Computed values

Q: What does r²SCAN+rVV10 give for the reaction [C6H6N]* + MoCl5 → Cl* + [C6H6N]MoCl4 at a full inhibitor layer of aniline (bound by aniline + OH* → C6H6N* + H2O; 4.6 per nm²) on hydroxylated m-HfO2(-111) (2.3 terminal OH/nm², 2.3 bridging OH/nm²) (simulation cell cross-section 1.31 nm²) (remark: an unconfirmed saddle)?
A: The reacting Mo-N distance at the transition state is 2.58 Å, the reacting Cl-Hf distance at the transition state is 3.90 Å and the reacting N-Hf distance at the transition state is 2.32 Å.

Q: What does transition-state theory on HSE06-D3(BJ)//r²SCAN+rVV10 give for the reaction C7H18NO3Si* + H* → C7H19NO3Si at a full inhibitor layer of (3-aminopropyl)triethoxysilane (bound by APTES + H* → SiC7H18NO2* + C2H6O; 0.9 per nm²) on amorphous Al2O3 with 7.2 OH per nm² (1.11 nm² cell) (remark: r2SCAN+rVV10 missed its lab check on layers' densities and losses; one patch of a glass that a learned potential made; the slab has a lower form)?
A: The log10 of the net rate per site in s⁻¹ at 150 °C, ignoring competing reactions is -10.5, the log10 of the net rate per site in s⁻¹ at 250 °C, ignoring competing reactions is -4.5, the log10 of the net rate per site in s⁻¹ at 350 °C, ignoring competing reactions is -0.4 and the log10 of the net rate per site in s⁻¹ at 450 °C, ignoring competing reactions is 2.5.

Q: What does transition-state theory on rev-vdW-DF2//r²SCAN+rVV10 give for the reaction [C4H9S]* + Ru(EtCp)(dmpd) → dmpd* + [C4H9S]Ru(EtCp) (Ru(EtCp)(dmpd) = (2,4-dimethylpentadienyl)(ethylcyclopentadienyl)ruthenium) at a full inhibitor layer of butanethiol (bound by BuSH → C4H9S* + ½ H2; 6.1 per nm²), less one molecule per cell, on bare Cu(111) (1.48 nm² cell, gas at 10 Pa) (remark: not checked against measurements; an inhibitor lifts off the surface, over an unknown barrier; from a constrained structure, not a true saddle; its electronic state is in doubt; with estimated vibrations)?
A: The log k (base 10, k in s⁻¹) for the surface reaction from the adsorbed state at 250 °C is -34.1.

Q: What does optB88-vdW//r²SCAN+rVV10 give for bis(tert-butylimido)bis(dimethylamido)molybdenum adsorbed on distorted bare cubic TaN(100) surface (simulation cell cross-section 1.54 nm²) (remark: not checked against measurements; a structure isn't fully relaxed; its electronic state is in doubt; the adsorbed molecule has a nearly broken bond; the ideal slab's distortion is peculiar to this cell)?
A: The non-dissociative adsorption energy (negative if bound) is -6.05 eV.

Task: estimate the transition-state theory on optB88-vdW//r²SCAN+rVV10 result for the reaction MoO2(acac)2 → C10H13MoO6* + H* (by C-H scission; MoO2(acac)2 = bis(acetylacetonato)dioxomolybdenum) at a full inhibitor layer of acetic acid (bound by AcOH → C2H3O2* + ½ H2; 7.4 per nm²), less one molecule per cell, on clean (110) facet of W (1.48 nm² slab cell, gas phase at 10 Pa) (remark: not checked against measurements; a product has no bond to the surface, and might desorb; assumes that the H is carried off; with estimated vibrations).
Answer: log10 of the net rate per site in s⁻¹ at 150 °C, ignoring competing reactions -14.3, log10 of the net rate per site in s⁻¹ at 250 °C, ignoring competing reactions -12.8 and log10 of the net rate per site in s⁻¹ at 350 °C, ignoring competing reactions -11.6

Task: estimate the ωB97M-V//r²SCAN+rVV10 result for methoxo(methyl)bis(methylcyclopentadienyl)hafnium adsorbed on α-cristobalite SiO2(101) with a surface Si-H density of 4.9 nm⁻² (simulation cell cross-section 1.63 nm²) (remark: not checked against measurements).
Answer: non-dissociative adsorption energy (negative if bound) -0.72 eV

Q: What does optB88-vdW//r²SCAN+rVV10 give for the reaction MoOCl4 → MoOCl3* + Cl* on bare Ru(10-10) (0.92 nm² cell) (remark: r2SCAN+rVV10 missed its lab check on barriers; its electronic state is in doubt; other bonds change too; r2SCAN+rVV10's magnetism here may be an artefact)?
A: The TS energy relative to separated reactants is -5.58 eV.

Q: What does transition-state theory on optB88-vdW//r²SCAN+rVV10 give for the reaction [C8H17O3P]H* + MoCl5 → [C8H17O3P]MoCl4* + HCl at a full inhibitor layer of octylphosphonic acid (bound by OctPO3H2 → PC8H18O3* + ½ H2; 5.9 per nm²), less one molecule per cell, on bare Mo(110) (1.54 nm² cell, gas at 10 Pa) (remark: not checked against measurements; a higher saddle may lie on the way; each molecule is taken to wait as the bound ion; from a constrained structure, not a true saddle; the adsorbed precursor is ionized, so this holds only at about one per cell; the reference layer relaxed to a lower form; with estimated vibrations)?
A: The log10 of the net rate per site in s⁻¹ at 250 °C, ignoring competing reactions is -4.8, the log10 of the net rate per site in s⁻¹ at 400 °C, ignoring competing reactions is -2.4 and the log10 of the net rate per site in s⁻¹ at 550 °C, ignoring competing reactions is -2.1.